Simulation summary

DFT-r2SCAN predicts that Mg2Ni3Al (space group R-3m) has an elastic constant (C11) of 228 GPa, an elastic constant (C12) of 68.1 GPa, an elastic constant (C13) of 67.6 GPa, an elastic constant (C33) of 241 GPa, an elastic constant (C44) of 64.0 GPa and an elastic constant (C14) of 13.3 GPa. r2SCAN+rVV10 shifted to the HSE06 gap predicts that C10H17NO3 (space group P2_1) has a refractive index at long wavelengths of 1.59, an electronic permittivity of 2.54, a refractive index at 589 nm of 1.61, a birefringence at long wavelengths of 0.082, a birefringence at 589 nm of 0.087 and a Abbe number of 66.